Simulation summary

Hf2TiPt2NiAl3 (space group Amm2, no. 38) by PET-OMat-S (machine-learned potential) -> formation energy -0.9 eV per atom
HfZrO (space group P3m1, no. 156) by r2SCAN meta-GGA -> formation energy -1.9 eV per atom
Y6CuSe3S2 (space group C2/m, no. 12) by PET-OMat-S (machine-learned potential) -> formation energy -1.6 eV per atom
Ru2RhNi2Al5 (space group P4mm, no. 99) by r2SCAN meta-GGA -> formation energy -0.8 eV per atom
V2ZnN (space group R-3m, no. 166) by GGA-PBEsol -> formation energy -0.8 eV per atom
HfCu2In (space group Fm-3m, no. 225) by HSE06 hybrid DFT (remark: doubtful: it includes the strain energy of another functional's geometry) -> formation energy -0.2 eV per atom
FeNi4Pt4 (space group I4/mmm, no. 139) by r2SCAN meta-GGA (remark: doubtful: it includes the strain energy of another functional's geometry) -> formation energy -0.2 eV per atom
Ag8Cu (space group P-31m, no. 162) by SevenNet-l3i5 (machine-learned potential) -> formation energy 0.0 eV per atom